Relaxed structures from a DFT study of these cases:
- a Si dangling bond (backed by two O and one Si) with B in place of the Si near the interface of SiO2 on Si(111)
- a Si dangling bond (backed by two O and one Si) near the interface of SiO2 on Si(111)

They can include metastable forms and reference structures, such as a clean host or a free molecule. Learned potentials proposed many of the starting structures, and made any amorphous part.

A periodic cell (BH5O85Si181), relaxed in r2SCAN:
272
Lattice="11.5491 0 0 0 13.3358 0 -0.2515 0.7446 30.4363" pbc="T T T"
Si 9.536 3.625 0.544
Si 7.615 0.203 0.638
Si 11.437 0.28 0.683
Si 1.954 3.451 0.729
Si 0.029 6.898 0.719
Si 3.747 6.933 0.72
Si 1.851 10.276 0.71
Si 5.604 10.332 0.682
Si 9.586 10.261 0.662
Si 3.781 0.389 0.772
Si 5.669 3.598 0.808
Si 7.613 6.851 0.839
Si 7.588 9.167 1.339
Si 7.643 2.463 1.385
Si 11.453 2.508 1.425
Si 1.848 12.52 1.427
Si 1.894 5.716 1.477
Si 9.608 5.806 1.473
Si 11.49 9.135 1.476
Si 3.749 9.151 1.511
Si 5.675 12.523 1.494
Si 9.54 12.472 1.473
Si 5.653 5.817 1.569
Si 3.816 2.499 1.745
Si 7.616 9.159 3.745
Si 7.644 2.473 3.779
Si 11.469 2.494 3.808
Si 1.872 5.774 3.843
Si 9.586 5.803 3.831
Si 11.477 9.142 3.831
Si 1.847 12.498 3.804
Si 9.546 12.48 3.828
Si 5.681 5.822 3.903
Si 3.773 9.151 3.858
Si 5.691 12.499 3.851
Si 3.79 2.487 4.036
Si 9.553 1.37 4.608
Si 7.639 4.699 4.594
Si 11.487 4.694 4.643
Si 1.848 8.016 4.608
Si 9.534 8.042 4.589
Si 5.711 8.059 4.627
Si 3.76 11.383 4.628
Si 7.618 11.363 4.601
Si 11.476 11.373 4.606
Si 1.822 1.363 4.655
Si 5.742 1.367 4.67
Si 3.776 4.72 4.725
Si 1.833 1.36 7.016
Si 5.729 1.363 7.016
Si 9.553 1.37 6.974
Si 7.642 4.708 6.958
Si 11.487 4.702 6.994
Si 1.856 8.028 6.964
Si 9.547 8.042 6.965
Si 5.714 8.054 6.987
Si 3.771 11.378 6.992
Si 7.629 11.362 6.968
Si 11.474 11.374 6.969
Si 3.782 4.714 7.053
Si 7.642 0.24 7.778
Si 11.455 0.248 7.796
Si 3.779 0.264 7.79
Si 1.848 3.588 7.794
Si 5.728 3.597 7.769
Si 9.553 3.595 7.757
Si 3.783 6.945 7.781
Si 7.628 6.929 7.774
Si 11.478 6.933 7.759
Si 1.839 10.251 7.753
Si 5.701 10.272 7.781
Si 9.553 10.261 7.77
Si 1.855 3.593 10.142
Si 5.738 3.598 10.115
Si 9.558 3.603 10.109
Si -0.054 6.935 10.122
Si 3.787 6.936 10.13
Si 7.631 6.936 10.145
Si 1.834 10.245 10.11
Si 5.705 10.27 10.144
Si 9.558 10.267 10.141
Si 7.633 13.578 10.132
Si 3.782 0.264 10.159
Si 11.452 0.25 10.159
Si -0.086 2.489 10.908
Si 3.806 2.515 10.897
Si 7.652 2.466 10.898
Si 1.87 5.817 10.922
Si 5.698 5.81 10.921
Si 9.572 5.83 10.893
Si 3.764 9.158 10.899
Si 7.636 9.166 10.934
Si 1.84 12.461 10.895
Si -0.084 9.142 10.952
Si 5.708 12.483 10.954
Si 9.527 12.478 10.977
Si 3.825 2.542 13.245
Si 7.671 2.464 13.248
Si 9.595 5.839 13.242
Si 3.753 9.155 13.245
Si 1.83 12.447 13.242
Si -0.076 2.499 13.257
Si 1.891 5.815 13.286
Si 5.697 5.802 13.283
Si -0.094 9.134 13.332
Si 7.642 9.173 13.301
Si 5.705 12.485 13.326
Si 9.499 12.488 13.356
Si 1.891 1.375 13.853
Si 7.676 4.701 13.941
Si 5.723 1.407 14.038
Si 5.692 8.052 13.964
Si 9.579 1.39 14.139
Si -0.041 4.722 14.055
Si 1.857 8.025 14.085
Si 9.519 8.018 14.146
Si 3.759 11.36 14.055
Si 11.427 11.373 14.08
Si 3.784 4.724 14.2
Si 7.586 11.356 14.227
Si 1.934 1.353 16.135
Si 7.718 4.677 16.252
Si 5.682 8.051 16.279
Si 5.724 1.425 16.381
Si 0.002 4.746 16.411
Si 1.863 8.017 16.447
Si 3.718 11.349 16.408
Si 11.364 11.367 16.438
Si 9.612 1.412 16.536
Si 9.499 7.952 16.542
Si 3.798 4.722 16.652
Si 7.533 11.331 16.664
Si 3.803 13.597 17.048
Si 7.459 6.817 17.148
Si 1.74 10.257 17.111
Si 0.079 13.623 17.079
Si 1.828 3.457 17.167
Si 5.845 3.652 17.187
Si 9.644 3.693 17.239
Si 7.607 13.654 17.2
Si -0.046 6.936 17.315
Si 3.851 7.033 17.318
Si 5.521 10.152 17.319
Si 9.487 10.165 17.341
H 3.758 13.641 18.527
O 1.544 3 18.747
O 6.929 6.519 18.706
O 1.545 10.234 18.74
O 0.576 13.782 18.657
O 7.41 0.577 18.823
O 6.257 3.896 18.782
O 9.799 3.96 18.873
O 4.143 7.385 18.927
O 5.148 9.835 18.923
O 9.569 9.941 18.997
B 11.346 7.135 19.377
Si 1.224 1.63 19.557
Si 6.646 5.216 19.655
Si 4.464 8.685 19.877
O 10.437 6.339 20.031
O 0.493 8.115 20.039
O 7.941 11.678 20.027
Si 1.491 9.423 20.126
Si 9.641 4.904 20.186
Si 8.023 13.283 20.162
O 2.566 1.099 20.28
O 9.543 13.779 20.346
O 8.049 5.039 20.447
Si 8.848 10.388 20.379
O 3.019 9.062 20.513
O 0.146 1.903 20.722
O 5.384 5.379 20.669
O 7.911 9.239 21.016
O 5.452 8.497 21.171
O 0.958 10.475 21.221
Si 10.653 0.888 21.428
O 7.215 13.754 21.445
O 10.247 4.228 21.504
O 9.927 10.765 21.504
O 4.794 1.404 21.559
Si 3.194 1.472 21.713
O -0.134 12.878 21.906
Si 6.658 9.171 22.047
Si 11.363 11.262 22.029
O 2.738 2.967 22.151
Si 5.23 5.512 22.275
Si 6.049 0.88 22.419
O 1.457 6.723 22.477
O 10.033 1.812 22.62
O 6.281 10.653 22.585
O 6.676 6.099 22.681
H 0.555 6.908 22.743
Si 10.47 3.374 22.849
O 3.979 6.44 22.751
O 2.67 13.776 22.856
O 5.151 4.101 23.061
O 0.45 3.433 23.287
O 5.566 13.004 23.343
O 6.649 2.015 23.382
Si 2.02 3.39 23.549
O 7.067 8.429 23.451
Si 2.575 6.326 23.578
O -0.03 10.868 23.573
Si 6.029 11.572 23.889
Si 7.025 6.912 24.016
Si 6.021 3.279 24.143
O 9.691 4.061 24.074
O 2.497 4.806 24.102
Si 2.279 0.703 24.416
O 8.429 6.364 24.641
O 2.377 2.291 24.678
O 0.748 13.616 24.66
O 7.237 4.081 24.809
O 4.813 11.036 24.801
O 7.334 11.736 24.849
O 2.345 7.177 24.948
O 2.287 10.872 24.934
H 9.86 13.086 24.859
Si 8.659 4.791 25.049
Si 0.701 10.594 24.974
O 5.793 6.617 25.05
O 0.549 9.037 25.312
O 5.047 2.842 25.354
O 3.299 13.233 25.373
Si 3.535 11.644 25.584
Si 11.106 13.078 25.621
Si 1.462 7.941 26.066
O 0.021 11.576 26.064
Si 7.541 11.974 26.441
O 9.123 4.668 26.594
Si 5.731 6.259 26.636
O 7.528 13.544 26.821
O 10.931 0.665 26.924
Si 5.093 3.242 26.921
O 0.35 7.123 26.945
O 8.943 11.294 26.888
O 5.803 4.697 27.033
O 7.038 7.025 27.156
O 2.479 8.587 27.154
O 3.751 11.416 27.175
O 4.356 6.783 27.269
O 6.363 11.26 27.256
O 3.628 3.307 27.574
O 5.912 2.114 27.726
O 8.477 2.432 27.777
O 10.937 3.167 27.819
O 10.637 9.371 27.792
Si 7.311 1.352 27.944
O 1.56 1.763 27.916
Si 9.421 3.725 27.879
Si -0.041 1.666 28.037
Si 3.757 8.077 28.007
O 4.903 9.211 28.02
Si 5.019 10.82 27.995
O 9.473 7.048 28.083
Si 10.915 7.78 28.062
Si 9.315 10.271 28.083
O 8.073 9.236 28.249
Si 7.974 7.624 28.29
Si 2.688 2.627 28.685
O 9.204 4.448 29.319
O 7.342 0.729 29.433
O 11.074 1.069 29.475
O 0.022 7.602 29.522
O 3.358 7.692 29.513
O 9.474 11.111 29.452
O 5.068 11.346 29.512
O 3.517 1.572 29.607
O 1.988 3.808 29.57
O 7.28 7.213 29.673
H 1.617 10.975 29.653
H 5.251 4.36 29.763

A periodic cell (BH5O85Si181, charge +2), relaxed in HSE06:
272
Lattice="11.5491 0 0 0 13.3358 0 -0.2515 0.7446 30.4363" pbc="T T T"
Si 9.52 3.609 0.595
Si 7.581 0.197 0.66
Si 11.43 0.28 0.705
Si 0.015 6.878 0.689
Si 3.717 6.935 0.669
Si 9.579 10.249 0.671
Si 1.842 10.276 0.727
Si 5.591 10.304 0.699
Si 3.763 0.384 0.785
Si 1.948 3.447 0.756
Si 5.665 3.586 0.835
Si 7.603 6.838 0.85
Si 7.63 2.449 1.428
Si 7.584 9.154 1.354
Si 1.837 12.516 1.447
Si 11.449 2.501 1.456
Si 1.883 5.716 1.466
Si 5.626 5.818 1.547
Si 9.6 5.799 1.488
Si 3.733 9.136 1.517
Si 11.486 9.117 1.468
Si 5.652 12.503 1.502
Si 9.525 12.466 1.465
Si 3.811 2.49 1.764
Si 7.642 2.463 3.809
Si 11.47 2.487 3.832
Si 1.872 5.774 3.837
Si 9.587 5.8 3.843
Si 11.477 9.129 3.826
Si 7.618 9.152 3.757
Si 1.846 12.493 3.819
Si 9.543 12.475 3.824
Si 5.673 5.822 3.889
Si 3.771 9.14 3.864
Si 5.686 12.488 3.858
Si 3.791 2.479 4.054
Si 9.554 1.359 4.622
Si 7.633 4.699 4.589
Si 11.493 4.693 4.646
Si 1.848 8.009 4.611
Si 9.537 8.038 4.597
Si 5.711 8.053 4.628
Si 3.76 11.373 4.632
Si 7.618 11.358 4.603
Si 11.473 11.364 4.598
Si 1.824 1.356 4.67
Si 5.74 1.354 4.685
Si 3.776 4.717 4.72
Si 1.844 1.355 7.026
Si 5.737 1.355 7.03
Si 9.561 1.36 6.986
Si -0.05 4.701 6.998
Si 7.647 4.708 6.954
Si 1.866 8.026 6.967
Si 9.558 8.041 6.972
Si 5.724 8.053 6.987
Si 3.78 11.376 6.995
Si 7.638 11.361 6.97
Si 11.48 11.37 6.961
Si 3.792 4.714 7.051
Si 9.562 3.591 7.747
Si 1.847 10.251 7.744
Si 7.651 0.233 7.794
Si 11.469 0.24 7.797
Si 3.789 0.258 7.8
Si 1.863 3.585 7.791
Si 5.737 3.593 7.764
Si -0.057 6.931 7.76
Si 3.796 6.944 7.778
Si 7.638 6.927 7.768
Si 5.712 10.271 7.779
Si 9.563 10.263 7.767
Si 1.882 3.588 10.139
Si 5.757 3.595 10.11
Si 9.575 3.596 10.099
Si -0.029 6.936 10.122
Si 3.813 6.938 10.127
Si 7.648 6.936 10.135
Si 1.853 10.254 10.099
Si 5.724 10.278 10.144
Si 9.578 10.277 10.137
Si 3.8 0.263 10.17
Si -0.072 13.575 10.159
Si 7.65 13.571 10.152
Si -0.062 2.483 10.886
Si 3.831 2.514 10.905
Si 7.67 2.464 10.895
Si 1.9 5.812 10.907
Si 5.722 5.805 10.915
Si 9.591 5.826 10.866
Si -0.061 9.15 10.932
Si 3.779 9.165 10.882
Si 7.66 9.167 10.915
Si 1.864 12.458 10.911
Si 5.72 12.484 10.976
Si 9.555 12.481 10.993
Si -0.044 2.467 13.232
Si 7.697 2.462 13.243
Si 9.619 5.832 13.21
Si 3.79 9.181 13.227
Si 3.862 2.542 13.256
Si 1.946 5.802 13.273
Si 5.733 5.8 13.277
Si -0.061 9.158 13.309
Si 7.658 9.193 13.279
Si 1.865 12.444 13.263
Si 5.717 12.489 13.356
Si 9.544 12.498 13.377
Si 1.93 1.374 13.867
Si 7.713 4.697 13.934
Si 5.714 8.056 13.928
Si -0.007 4.706 13.966
Si 1.886 8.024 14.014
Si 5.757 1.414 14.067
Si 9.559 8.022 14.073
Si -0.077 11.376 14.12
Si 3.775 11.357 14.12
Si 9.605 1.41 14.15
Si 3.835 4.722 14.218
Si 7.622 11.372 14.21
Si 1.985 1.346 16.152
Si 7.778 4.688 16.247
Si 5.706 8.097 16.234
Si 0.07 4.649 16.336
Si 5.774 1.432 16.419
Si 1.973 8.049 16.396
Si 9.47 8.005 16.493
Si 3.735 11.337 16.499
Si -0.127 11.377 16.493
Si 9.65 1.462 16.552
Si 7.587 11.361 16.624
Si 3.887 4.733 16.683
Si -0.026 6.925 16.693
Si 7.456 6.832 17.081
Si 3.849 13.602 17.091
Si 0.102 13.655 17.087
Si 1.929 3.452 17.181
Si 5.943 3.662 17.238
Si 1.75 10.214 17.235
Si 7.669 13.67 17.215
Si 9.696 3.758 17.3
Si 3.926 7.045 17.335
Si 5.611 10.181 17.31
Si 9.521 10.201 17.337
O 6.892 6.606 18.631
H 3.786 13.68 18.567
O 0.537 0.498 18.675
O 7.507 0.563 18.839
O 1.572 3.029 18.756
O 6.451 3.951 18.807
O 1.479 9.884 18.834
O 9.941 4.16 18.912
O 4.154 7.477 18.934
O 5.359 9.84 18.926
O 9.527 9.905 18.969
Si 1.213 1.666 19.562
Si 6.746 5.328 19.629
Si 4.649 8.727 19.883
O 8.051 11.709 20.115
Si 8.066 13.313 20.216
O 2.531 1.081 20.285
Si 9.732 4.92 20.324
Si 1.712 9.4 20.342
O 8.188 5.375 20.386
Si 8.94 10.397 20.393
O 9.55 0.531 20.481
O 10.898 6.125 20.539
O 5.454 5.419 20.618
O 0.91 7.966 20.636
O 3.282 9.223 20.6
O 0.154 1.972 20.741
B 0.401 6.808 21.059
O 8.045 9.288 21.137
O 5.633 8.449 21.156
O 1.187 10.526 21.346
O 10.147 10.73 21.383
O 7.178 13.792 21.434
Si 10.743 0.898 21.482
O 4.743 1.374 21.548
O 9.886 3.986 21.606
Si 3.156 1.435 21.717
O 0.001 12.889 21.828
Si -0.055 11.29 22.032
O 2.693 2.94 22.146
Si 6.757 9.168 22.109
Si 5.202 5.55 22.208
O 1.087 6.187 22.239
Si 6.003 0.87 22.411
H 0.659 5.305 22.47
O 3.822 6.438 22.538
O 6.259 10.608 22.642
O 6.599 6.163 22.683
O 10.262 1.71 22.815
O 2.619 13.787 22.883
Si 10.415 3.313 22.957
O 5.092 4.163 23.02
O 0.426 3.777 23.079
O 5.55 12.981 23.319
O 6.543 2.036 23.364
Si 2.491 6.276 23.429
Si 1.954 3.392 23.504
O 7.152 8.415 23.506
O -0.045 10.947 23.587
Si 5.993 11.564 23.918
O 2.473 4.811 24.039
Si 7.029 6.896 24.044
Si 5.941 3.313 24.115
O 9.727 3.939 24.249
Si 2.175 0.695 24.43
O 8.426 6.285 24.621
O 2.053 7.253 24.604
O 2.131 2.305 24.653
O 0.665 13.567 24.654
O 7.203 4.059 24.75
O 4.746 11.083 24.813
O 7.291 11.734 24.872
H 9.77 13.111 24.926
Si 0.645 10.651 25.007
O 2.231 10.908 24.996
Si 8.616 4.731 25.108
O 5.781 6.605 25.054
O 4.936 2.929 25.314
O 0.445 9.093 25.291
O 3.225 13.282 25.389
Si 3.486 11.693 25.62
Si 11.029 13.092 25.665
Si 1.338 7.938 25.943
O -0.055 11.595 26.105
Si 7.51 11.946 26.469
Si 5.721 6.246 26.647
O 9.009 4.637 26.66
O 10.924 0.707 26.942
Si 5.064 3.251 26.905
O 0.277 7.11 26.857
O 8.906 11.256 26.899
O 7.52 13.508 26.859
O 5.816 4.683 27.017
O 2.467 8.464 26.963
O 7.006 7.038 27.16
O 3.721 11.476 27.202
O 4.328 6.731 27.259
O 6.321 11.233 27.259
O 5.898 2.088 27.623
O 3.626 3.325 27.6
O 8.461 2.392 27.834
O 10.9 3.188 27.834
O 10.611 9.344 27.788
O 1.547 1.813 27.911
Si 9.373 3.702 27.939
Si 3.697 8.043 27.938
O 4.806 9.204 27.914
Si 7.276 1.331 27.958
Si 10.88 7.752 28.034
Si 4.974 10.805 27.994
Si -0.048 1.7 28.062
O 9.442 7.025 28.051
Si 9.296 10.247 28.098
Si 7.956 7.61 28.3
O 8.056 9.217 28.272
Si 2.679 2.642 28.709
O 9.17 4.422 29.372
O 7.24 0.747 29.456
O 11.095 1.094 29.496
O -0.003 7.553 29.484
O 3.285 7.729 29.456
O 9.468 11.085 29.46
O 5.051 11.261 29.523
O 3.49 1.571 29.62
O 1.985 3.818 29.596
O 7.283 7.192 29.684
H 1.615 10.99 29.671
H 5.267 4.317 29.789

A periodic cell (BH5O85Si181), relaxed in HSE06:
272
Lattice="11.5491 0 0 0 13.3358 0 -0.2515 0.7446 30.4363" pbc="T T T"
Si 9.542 3.621 0.545
Si 7.611 0.211 0.654
Si 11.443 0.282 0.698
Si 1.958 3.455 0.749
Si 0.028 6.902 0.729
Si 3.752 6.934 0.733
Si 1.849 10.281 0.736
Si 5.598 10.334 0.69
Si 9.584 10.26 0.677
Si 3.78 0.395 0.795
Si 5.673 3.601 0.836
Si 7.617 6.855 0.853
Si 7.648 2.469 1.403
Si 11.457 2.509 1.439
Si 7.585 9.171 1.355
Si 1.85 12.524 1.45
Si 1.894 5.722 1.486
Si 9.61 5.803 1.48
Si 11.489 9.138 1.494
Si 3.748 9.153 1.525
Si 5.673 12.524 1.505
Si 9.54 12.474 1.476
Si 5.657 5.822 1.583
Si 3.818 2.504 1.766
Si 7.646 2.477 3.791
Si 11.467 2.497 3.818
Si 1.87 5.779 3.849
Si 9.585 5.803 3.837
Si 11.473 9.145 3.844
Si 7.613 9.162 3.756
Si 1.845 12.502 3.821
Si 9.544 12.484 3.832
Si 5.681 5.827 3.915
Si 3.772 9.154 3.869
Si 5.689 12.501 3.859
Si 3.788 2.491 4.053
Si 9.552 1.372 4.616
Si 7.638 4.703 4.601
Si 11.487 4.698 4.649
Si 1.846 8.019 4.615
Si 9.53 8.043 4.595
Si 5.709 8.063 4.637
Si 3.759 11.386 4.637
Si 7.617 11.367 4.607
Si 11.472 11.377 4.614
Si 1.819 1.367 4.666
Si 5.741 1.369 4.676
Si 3.774 4.726 4.731
Si 1.828 1.363 7.022
Si 5.725 1.366 7.019
Si 9.549 1.373 6.978
Si 7.638 4.712 6.961
Si 11.483 4.706 6.997
Si 1.851 8.032 6.968
Si 9.541 8.043 6.967
Si 5.71 8.058 6.993
Si 3.767 11.381 6.997
Si 7.625 11.365 6.97
Si 11.468 11.378 6.972
Si 3.777 4.719 7.056
Si 7.637 0.243 7.779
Si 3.775 0.267 7.791
Si 11.45 0.251 7.798
Si 1.845 3.591 7.793
Si 5.723 3.6 7.766
Si 9.549 3.598 7.757
Si 3.779 6.949 7.782
Si 7.623 6.932 7.776
Si 11.473 6.936 7.759
Si 1.833 10.254 7.753
Si 5.697 10.276 7.782
Si 9.548 10.263 7.768
Si 1.85 3.595 10.138
Si 5.732 3.601 10.11
Si 9.551 3.606 10.106
Si -0.061 6.938 10.118
Si 3.78 6.939 10.127
Si 7.624 6.938 10.143
Si 1.826 10.248 10.106
Si 5.699 10.273 10.141
Si 9.551 10.269 10.135
Si 7.626 13.58 10.129
Si 3.775 0.267 10.157
Si 11.446 0.253 10.157
Si 3.801 2.518 10.891
Si 7.645 2.468 10.89
Si 11.457 2.492 10.9
Si 1.863 5.817 10.913
Si 5.691 5.812 10.915
Si 9.565 5.832 10.89
Si -0.091 9.144 10.945
Si 3.757 9.162 10.891
Si 7.629 9.168 10.927
Si 1.833 12.463 10.89
Si 5.701 12.487 10.949
Si 9.52 12.479 10.969
Si -0.085 2.502 13.245
Si 3.82 2.545 13.235
Si 7.662 2.466 13.237
Si 9.587 5.84 13.237
Si 3.744 9.157 13.232
Si 1.821 12.449 13.234
Si 1.883 5.812 13.273
Si 5.688 5.803 13.273
Si -0.105 9.135 13.321
Si 7.633 9.175 13.289
Si 5.695 12.488 13.319
Si 9.49 12.488 13.342
Si 1.884 1.379 13.835
Si 7.666 4.702 13.928
Si 5.683 8.053 13.948
Si 5.716 1.409 14.03
Si -0.049 4.724 14.047
Si 3.75 11.361 14.045
Si 9.571 1.39 14.12
Si 1.849 8.022 14.06
Si 9.509 8.021 14.136
Si 11.417 11.374 14.067
Si 3.775 4.726 14.19
Si 7.577 11.357 14.21
Si 1.927 1.358 16.114
Si 7.705 4.677 16.238
Si 5.671 8.054 16.261
Si 5.717 1.427 16.373
Si -0.007 4.748 16.402
Si 1.853 8.011 16.415
Si 3.704 11.351 16.395
Si 11.352 11.367 16.422
Si 9.605 1.411 16.509
Si 9.481 7.958 16.53
Si 3.788 4.725 16.638
Si 7.521 11.333 16.639
Si 3.793 13.599 17.029
Si 7.444 6.816 17.133
Si 1.726 10.246 17.079
Si 0.074 13.625 17.053
Si 1.82 3.457 17.155
Si 5.834 3.657 17.177
Si 9.632 3.69 17.216
Si 7.604 13.652 17.178
Si -0.059 6.946 17.289
Si 3.841 7.039 17.301
Si 5.513 10.155 17.297
Si 9.472 10.172 17.331
H 3.74 13.644 18.507
O 0.577 13.782 18.624
O 1.544 2.991 18.732
O 6.906 6.519 18.685
O 1.516 10.169 18.705
O 7.422 0.564 18.799
O 6.241 3.906 18.77
O 9.777 3.945 18.849
O 4.125 7.402 18.909
O 5.149 9.839 18.9
O 9.548 9.96 18.985
B 11.375 7.092 19.356
Si 1.223 1.619 19.537
Si 6.636 5.223 19.643
Si 4.473 8.695 19.859
O 10.488 6.285 20.005
O 7.923 11.681 20.043
O 0.594 8.005 20.054
Si 1.501 9.396 20.104
Si 9.637 4.881 20.166
Si 8.018 13.286 20.151
O 2.564 1.089 20.261
O 9.542 13.759 20.333
O 8.051 5.064 20.415
Si 8.835 10.392 20.376
O 3.031 9.076 20.504
O 0.143 1.875 20.7
O 5.383 5.375 20.669
O 7.903 9.237 21.003
O 5.454 8.504 21.154
O 0.926 10.434 21.18
Si 10.655 0.861 21.411
O 7.209 13.799 21.414
O 10.213 4.183 21.481
O 9.915 10.751 21.501
O 4.778 1.39 21.553
Si 3.181 1.46 21.699
H 1.339 6.924 21.737
O -0.135 12.847 21.879
Si 6.663 9.158 22.044
Si 11.357 11.233 22.014
O 2.722 2.955 22.128
Si 5.211 5.505 22.276
Si 6.041 0.879 22.405
O 10.034 1.78 22.602
O 6.289 10.628 22.606
O 6.652 6.087 22.686
O 3.943 6.424 22.73
O 1.311 6.818 22.687
Si 10.452 3.346 22.832
O 2.655 13.77 22.841
O 5.134 4.098 23.066
O 0.432 3.406 23.254
O 5.588 12.983 23.311
O 6.615 2.009 23.386
O 7.084 8.404 23.433
Si 1.997 3.38 23.522
Si 2.549 6.333 23.592
O -0.004 10.845 23.551
Si 6.036 11.564 23.894
Si 7.032 6.896 24.014
Si 6.004 3.277 24.148
O 9.672 4.017 24.06
O 2.459 4.8 24.063
Si 2.272 0.699 24.401
O 8.429 6.334 24.632
O 2.364 2.287 24.651
O 0.75 13.605 24.66
O 7.229 4.068 24.806
O 4.814 11.047 24.803
O 2.293 10.879 24.934
O 7.329 11.739 24.865
H 9.859 13.106 24.885
Si 8.659 4.764 25.04
O 2.379 7.137 24.996
Si 0.713 10.575 24.96
O 5.806 6.629 25.06
O 0.578 9.026 25.315
O 5.034 2.855 25.365
O 3.302 13.239 25.354
Si 3.536 11.654 25.581
Si 11.117 13.066 25.628
O 0.014 11.554 26.04
Si 1.466 7.92 26.073
Si 7.533 11.97 26.458
O 9.128 4.636 26.584
Si 5.739 6.268 26.642
O 7.515 13.535 26.846
Si 5.095 3.254 26.93
O 8.934 11.295 26.91
O 10.978 13.968 26.948
O 5.802 4.707 27.034
O 0.345 7.122 26.957
O 7.046 7.021 27.172
O 2.47 8.566 27.175
O 3.752 11.438 27.173
O 4.372 6.792 27.284
O 6.355 11.254 27.267
O 3.642 3.318 27.605
O 5.922 2.128 27.724
O 8.488 2.414 27.784
O 10.942 3.145 27.811
O 10.63 9.369 27.798
O 1.577 1.775 27.937
Si 9.431 3.706 27.876
Si 7.309 1.354 27.956
Si -0.02 1.655 28.049
Si 3.755 8.076 28.019
O 4.88 9.225 28.025
Si 5.007 10.829 28.001
O 9.475 7.048 28.096
Si 10.914 7.783 28.07
Si 9.312 10.266 28.095
Si 7.98 7.623 28.302
O 8.073 9.232 28.255
Si 2.698 2.638 28.709
O 9.221 4.422 29.322
O 7.328 0.753 29.452
O 11.1 1.073 29.493
O 0.011 7.616 29.535
O 3.377 7.69 29.53
O 9.473 11.092 29.47
O 5.062 11.344 29.522
O 3.517 1.582 29.636
O 1.996 3.816 29.594
O 7.292 7.223 29.689
H 1.612 10.989 29.681
H 5.259 4.361 29.793
